Computed values

## C6Br6 (P21/c)
HSE06+D3 results
electron effective mass: 0.61 m_e

## ordered Sn$_{0.5}$Si$_{2.5}$N$_4$ (Pm)
MGGAC results
electron effective mass: 0.55 m_e

## xenon (Fm$\bar{3}$m), P = 4.5 GPa
revTPSS results
electron effective mass: 0.45 m_e

## Ba2PbBi2 (Ibam)
hybrid DFT (HSE06) results
remark: doubtful: the gap is so narrow that the bands may be inverted
electron effective mass: 0.50 m_e

## C8H12P4 (P-1), at 3 GPa
HSE06+D3(BJ) results
remark: doubtful
electron effective mass: 1.34 m_e

## GaCd$_2$LiS$_4$ (I$\bar{4}$), ε$_{biax}$ = +1.5% in the (001) plane
DFT-PBEsol results
electron effective mass: 0.20 m_e

## HgCs$_2$Se$_2$ (C2/m), same cell size and shape as Cs$_2$HgPo$_2$
AM05 results
remark: doubtful: a control may not isolate what it is meant to, or may not be quite as described
electron effective mass: 0.39 m_e

## SrMoS4 (I41/amd), +4.5% biaxial strain in the (001) plane, other dimensions held
vdW-DF-cx results
electron effective mass: 0.65 m_e

## C6Cl4S4 (P21/c)
DFT (LDA) results
remark: doubtful
electron effective mass: 1.86 m_e

## ordered Cs$_{0.5}$Na$_{0.5}$IO$_3$ (Pm)
DFT-PBEsol results
electron effective mass: 0.57 m_e

## AlGa$_5$P$_2$As$_4$ (Pmm2), applied [010]–[001] shear of +1.8%
DFT (r2SCAN) results
remark: doubtful
electron effective mass: 0.18 m_e

## BiCa$_2$CsO$_5$ (Immm)
DFT (r2SCAN) results
electron effective mass: 0.57 m_e